First-principles data

r2SCAN-D4/SMD//B3LYP-D4 with no outer waters gives the aqueous conversion of [Fe(C2H8N2)(OH)(H2O)3]²⁺ (octahedral, sextet, ligand bound by 2 amine N) to [Fe(C2H9N2)(OH)2(H2O)3]²⁺ (octahedral, sextet, ligand bound by 1 amine N, protonated at amine N) (balanced by liquid water; ligand, in any protonation state: ethylenediamine) (remark: not checked against measurements) a standard Gibbs energy difference (products − reactants) at 25 °C of 11.2 kJ mol⁻¹.
LAK on r2SCAN geometries gives a Ga atom (bonded to 4 O; 3.67 Å from the defect) at an O vacancy (charge +2; the missing O was bonded to 1 Ga and 3 Zn; nearest metals Ga at 2.1 Å, Zn at 2.2 Å, Zn at 2.2 Å, Zn at 2.2 Å and Ga at 3.0 Å) in amorphous Ga-Zn oxide (Ga:Zn = 1:1) (remark: such values missed their lab check; a learned potential made the glass; includes a lasting rearrangement of the glass) a ⁷¹Ga C_Q of 21.5 MHz.
DFT (r2SCAN) predicts that the 12 O atoms (those within 4 Å of the defect) at an O vacancy (charge 0; the missing O was bonded to 2 In and 1 Ga; nearest metals In at 2.2 Å, In at 2.3 Å, Ga at 2.9 Å, In at 3.0 Å and Zn at 3.4 Å) in amorphous In-Ga-Zn oxide (In:Ga:Zn = 2:3:1) (remark: not checked against measurements; a learned potential made the glass; it may ionize in a larger cell) has a mean initial-state chemical shift in O 1s binding energy with respect to the same sites in the defect-free host of 0.05 eV.
HSE06 (relaxed in HSE06) predicts that interstitial oxygen in amorphous indium gallium oxide (In:Ga = 1:5) (at a site where it rests at charge 0 as a peroxide ion, with O bonded to Ga at 2.00 Å, Ga at 2.02 Å, and O bonded to Ga at 1.86 Å, In at 2.52 Å) (remark: a learned potential made the glass; not checked against measurements, and a related check on crystals missed; one site in one model) has a correlation energy U including structural relaxation of -1.02 eV.
ωB97M-V/SMD//B3LYP-D4 gives CH3C(O)OOH + SiH(SiH3)3 → CH3COOH + SiH(SiH3)2(OSiH3) (in water) (undissociated molecules at 1 mol/L in pure water, no explicit solvent) (remark: checked against only a few measurements) a ΔG at 25 °C of -481.3 kJ mol⁻¹ and a reaction electronic energy of -486.6 kJ mol⁻¹.
r2SCAN+rVV10 gives the reaction O-H* + HfCl4 → O-HfCl3* + HCl at a full inhibitor layer of pyridine (bound by pyridine + H* → C5H6N*; 1.4 per nm²) on a-TiO2 with an OH site density of 4.1 sites/nm² (1.46 nm² cell) (remark: not checked against measurements; from a constrained structure, not a true saddle; includes a rearrangement of the surface; one patch of a glass that a learned potential made; the reference layer relaxed to a lower form) a saddle-point energy relative to the isolated reactants of -1.37 eV, a surface reaction barrier starting from the adsorbed state of 0.28 eV and a shift of the transition-state energy by the inhibitor, inhibited less uninhibited surface, each at its best site of 0.11 eV.
HSE06 ΔSCF on r2SCAN geometries gives a Ge-on-Ga substitution (Ge_Ga) in beta-gallium(III) oxide (charge +1, on the Ga site with 4 O at 1.84 to 1.87 Å, atom: O with 1 Ge at 1.77 Å and 2 Ga at 1.88 to 2.02 Å, 1.8 Å from the defect) (remark: such values missed their lab check) a ΔEB(O 1s) relative to the same site in the perfect lattice of 1.10 eV and an O 1s core-level binding energy shift relative to the average over O sites in the perfect crystal of 1.23 eV.
r2SCAN + transition-state theory with a kT/h prefactor predicts that an O vacancy near the interface of monoclinic ZrO2(001) on amorphous SiO2 (0.2 Å into the monoclinic ZrO2 from interface 1, total charge +1, reaction: H in the O vacancy → the vacancy + H on a nearby anion) (remark: one path at one site in one model; a route with other bond changes is lower; not checked against measurements) has a common logarithm of the forward rate coefficient in s⁻¹, with zero-point correction, at 125 °C of -16.9, a common logarithm of the forward rate coefficient in s⁻¹, with zero-point correction, at 400 °C of -4.5, a log10(k_rev/s⁻¹) with zero-point energy correction at 125 °C of 7.1 and a log10(k_rev/s⁻¹) with zero-point energy correction at 400 °C of 9.7.